HSE run on Ge4Se7O in P1 finished: mixing energy relative to GeO2 and GeSe2 in the P41212 structure = 41.81 meV atom⁻¹
LDA run on VSn2S2Se4 in Cm, nanosheet, 1 layer finished: average DOS within approximately ±0.2 eV of the Fermi level = 0.430 states/eV per atom, spin polarisation near the Fermi level = 48.35 %, largest local spin magnetic moment μ_spin = 0.615 μ_B
r²SCAN+D3(BJ)-ATM run on Rh2AgGa2(100) surface in P4/mbm, 10.6 Å film finished: γ_surf = 2.01 J/m²
r²SCAN+SOC run on TiNb4Mo5(101) surface in P4/mmm, 12.5 Å film finished: average DOS within approximately ±0.2 eV of the Fermi level = 0.839 states/eV per atom
HISS run on BaRh2Ge2(101) surface in I4/mmm, 7.9 Å film (remark: doubtful: it includes the strain energy of another functional's geometry) finished: γ_surf = 1.29 J/m²
r²SCAN+D3(BJ)-ATM run on Y3Sc2InN6 in Cmmm finished: atomic volume = 13.2 A^3/atom
SevenNet-0 (machine-learned potential) run on Hf4Ta2Al3C3 in C2/c, neutral vacant Al site (VAl) (8-fold site), 24-atom cell, from the pure elements finished: formation energy E_f = 1.81 eV
r²SCAN run on ordered SnS0.2Se0.8(001) surface in I4/mmm, 14.8 Å film finished: ionization potential (IP) = 3.95 eV
GGA-PBEsol run on RuCoNi3Ag3 in P1 finished: atomic volume = 13.2 A^3/atom
MS-PBEl run on SrCaAuAg, (110) film, about 8 Å thick finished: calculated E_g = 0.00 eV
rev-vdW-DF2 run on TiSn2Se6 in C2/m, nanosheet, 2 layers finished: average DOS within approximately ±0.2 eV of the Fermi level = 0.268 states/eV per atom
PBEsol+D3(BJ) run on NpAl4 in Imma (remark: not the ground state) finished: average DOS within approximately ±0.2 eV of the Fermi level = 1.711 states/eV per atom, spin polarisation near the Fermi level = 76.95 %, largest local spin magnetic moment μ_spin = 3.438 μ_B
HSE run on NiAu5In4(010) surface in C2/m, 8.0 Å film finished: calculated E_g = 0.00 eV
r²SCAN run on MgSO4 in I-4, (100) surface, 5.2 Å film finished: electron affinity χ = 2.24 eV
LDA run on Mn2Pt2Ni7 in C2/m finished: magnetic moment per atom = 1.04 μ_B/atom
HSE run on FeCo2Pt5Ni2 in P2/m, (110) surface, 9.2 Å film finished: work function = 4.68 eV
SevenNet-l3i5 (machine-learned potential) run on CoNi2Zn in R-3m finished: atomic volume = 11.5 A^3/atom
HSEsol run on VSnSe4 in P2/m finished: magnetic moment per atom = 0.15 μ_B/atom
PET-OMat-S (machine-learned potential) run on Ta8Pt in I4/mmm (remark: without LO-TO splitting) finished: maximum zone-center phonon frequency (no LO-TO splitting) = 170 1/cm
r²SCAN run on Y5AgIn4(110) surface in P4/mmm, 10.0 Å film finished: work function = 3.49 eV
GGA-PBEsol run on PdSnS(001) surface in P2_13, 6.1 Å film finished: ionization potential (IP) = 4.60 eV
GGA-PBEsol run on fergusonite YVO4, substitutional W impurity at the Y site (W_Y), 1 in 4 finished: net magnetic moment of the simulation cell (spin only) = 2.958 μ_B
DD-PBE0 run on SrSnO3 in C222_1 finished: calculated largest E_g near the Fermi energy = 4.700 eV, calculated energy gap between occupied and unoccupied states = 4.700 eV; vs measured: SrSnO3 (Pnma): band gap = 4.16 eV
GGA-PBEsol run on Rb2IrO2F4 in C2/m finished: bulk modulus B = 24 GPa
SOGGA run on Co3PtNi2 in I41/amd, (001) surface, 21.0 Å film finished: average DOS within approximately ±0.2 eV of the Fermi level = 1.215 states/eV per atom, spin polarisation near the Fermi level = -72.30 %, largest local spin magnetic moment μ_spin = 1.936 μ_B
TASK run on AsSBr in P21/m, sheet, 2 layers finished: calculated smallest valence-to-conduction band gap at the same k-point = 2.108 eV
GGA-PBEsol run on La2Cu2SO3 in R-3m finished: electron band mass = 0.71 m0
r²SCAN run on Sr3Sn2GeF18 in Immm finished: electron band mass = 0.75 m0
GGA-PBEsol run on Mg2Ag2In in P4/mbm (remark: doubtful) finished: average DOS within approximately ±0.4 eV of the Fermi level = 0.269 states/eV per atom
r²SCAN run on 1T-TiS2 in P-3m1, Pd substituting for Ti, 1 in 9 (remark: doubtful: it includes the strain energy of another functional's geometry) finished: energy of substitution = 4.18 eV
r²SCAN+SOC run on Ag5CuAl4 in Pm, substitutional Au impurity at the Ag site (AuAg) (site 4 of 5), 1 in 20 (remark: doubtful: it includes the strain energy of another functional's geometry) finished: energy of substitution = -0.55 eV
HSE run on Zr6CO2 in P-31m (remark: doubtful: it includes the strain energy of another functional's geometry) finished: formation energy from the elements = -1.47 eV/atom